First-principles data

According to r2SCAN+rVV10, Ge(111), with one H on each top Ge atom, after adsorbing 1.6 HF per nm² (1.25 nm² cell) (remark: a rebuilt layer, which a real surface needn't reach; from a provisional projection) has a baseline mean ICOHP per surviving Ge–Ge back bond, prior to modification, surface Ge that goes on to bond 1 added F of -5.29 eV and an average back-bond ICOHP to Ge after surface modification (unbroken bonds, surface Ge with 1 added F) of -5.29 eV.